Calculated properties

α-cristobalite SiO2(101) with 2.4 OSiMe3 and 2.4 OH per nm², surface Si atom (bonded to O and 2 C, and to O of the adsorbate; 1.4 Å below the adsorbate-free surface's top heavy atom) beside reacted SOCl2 (turned into CH3Cl2OS (with CH3 from the slab, on Si)), coverage 0.61 per nm² / r²SCAN on r²SCAN+rVV10 geometries (remark: one of several forms of this termination; other products may be lower) / net Bader charge of the silicon atom in the ground state 3.00 e / Bader charge on Si in the core-hole state, including the charge of the hole 2.54 e
ordered Ga₀.₈₇₅Al₀.₁₂₅As in F4̄3m, Pt on the Al site (PtAl), an ordered alloy / HSE06 / photoluminescence linewidth at 300 K for recombination of a valence-band hole with the defect in charge state -1 0.19 eV
RuTi in Pm3̄m, vacancy-mediated migration of Be, on Ru's site, paired with a vacancy of Ru, rich limits set by the pure elements or spontaneous vacancies, ignoring other compounds / PBEsol on r²SCAN geometries (remark: the same calculation in r2SCAN missed its lab check; a structure wasn't relaxed in its final electronic state; an upper bound; diffusion in real samples may be far faster) / activation energy for diffusion including vacancy formation in the ruthenium-rich limit 6.62 eV / activation energy for diffusion including vacancy formation in the titanium-rich limit 5.11 eV
dimerized Ge(100)-(2×1) with one terminal Ge-H bond per dimer atom, etch step (*Ge)2(*GeH)Ge(CH3) + HCl(g) → (*Ge)2GeCl(CH3) + *GeH2 (HCl breaking the Ge-Ge dimer bond), 1.28 nm² cell / HSE06-D3(BJ)//r²SCAN+rVV10 (remark: not checked against measurements) / E_ads = E(surface + reactant) − E(surface) − E(reactant) -0.20 eV / product energy relative to the separated reactants -0.44 eV